Calculated properties

DFT (PBEsol) gives a gallium-for-tin substitution (8-fold site) in cobalt tin selenide Co₃Sn₂Se₂ in R3̄m, #166 (1/8 substitution) (remark: doubtful) a net spin moment of the cell of 2.341 μB.
r2SCAN meta-GGA gives Mg substituting for Al (site 6 of 6) in Ga2Al6N7P in P3m1 (1 in 18) a lattice constant a of 3.198 Å, a lattice constant c of 20.89 Å, a mean distance from the doped site to its 4 nearest neighbours of 2.071 Å and a change in volume per atom of 0.049 %.
MEAM (force field) gives a (1 1 0)-oriented surface of intermetallic MnFeNi₂ in Pmmm, #47 (slab thickness = 8.1 Å) (remark: not the ground state) a surface energy of 1.7 J/m2.
r2SCAN meta-GGA gives a (1 0 0)-oriented surface of intermetallic Ni₅In in Cmmm, #65 (slab thickness = 7.3 Å) (remark: doubtful) a work function of 4.6 eV.
DFT (PBEsol) gives Sc₅AgSe₆S₂ in R3m, #160 a formation energy of -1.5 eV/atom.
vdW-DF3-opt2 predicts that a (0 1 0)-oriented surface of ZrTiSiGe in Pm, #6 (slab thickness = 9.2 Å) has a density of states within about 0.2 eV of the Fermi level of 0.409 states/eV per atom.
HSE06 hybrid DFT gives neutral scandium on the chromium site (site 2 of 2) in scandium vanadium chromium oxide ScVCr₂O₆ in R3, #146 (40-atom host supercell, chemical potentials taken from the elemental phases) a formation energy of -3.2 eV.
r2SCAN meta-GGA predicts that PtTeSe₃S in P1, #1 (remark: doubtful: it includes the strain energy of another functional's geometry) has an energy of mixing from PtTeSe4 and PtTeS4 in the C2/m structure of 1.352 meV/atom.